[RPBE against the same mixture] rhombohedral Bi2GeTe4 in R-3m, no. 166, compare: mixture: RPBE energy relative to the mixture of competing phases = 28 meV atom⁻¹
[DFT (PBE)] rhombohedral nickel subsulphide(10-11) surface, spin-restricted: γ_surf = 0.67 J/m²
[HSE06 defect energies in mass-action equilibrium] GaSe, doped with 10^17.3 cm⁻³ Cd and 10^20.7 cm⁻³ Te, grown at 900 °C with anion share 0.8: log₁₀ of the free-hole density n_h in cm⁻³ = 15.94, log10 of the compensating charge density in cm⁻³ = 15.46
[r²SCAN+rVV10] orthorhombic potassium tetrahydridozincate in Fddd, no. 70: density ρ = 2.04 g/cm3, formation energy with respect to competing phases = 56 meV atom⁻¹, cohesive energy of the solid = 2.12 eV/atom
[DFT (r2SCAN)] Li2TiTeO6 in R-3: V/N = 10.7 Å^3/atom
[DFT (r2SCAN)] GaN: GaN with 4 H added, structure 3f3da1: energy difference ΔE with respect to the starting configuration = -1.91 eV
[hybrid DFT (HSE06)] Y2O2(CO3) in C2/c: calculated bandgap = 6.16 eV
[optB86b-vdW] rhombohedral La2TeI2 in R-3m, no. 166: density ρ = 5.74 g/cm3, formation energy with respect to competing phases = 2 meV atom⁻¹, total density of states (TDOS) at E_F = 0.55 per eV per atom
[DFT (r2SCAN)] orthorhombic LiNdO2 in Pnma, no. 62 (remark: 4f moments left out): net spin moment = 0.00 μB per atom
[r²SCAN+rVV10] orthorhombic K2PdO2(100) surface in Immm, no. 71: γ_surf = 0.59 J/m²
[DFT (r2SCAN)] rhombohedral Ca3Sb4O13 in R3m, no. 160: net spin moment = 0.00 μB per atom
[r²SCAN+rVV10] monoclinic Sc3Te4I in Cm, no. 8: density ρ = 5.12 g/cm3, formation energy with respect to competing phases = 35 meV atom⁻¹, cohesive energy of the solid = 4.42 eV/atom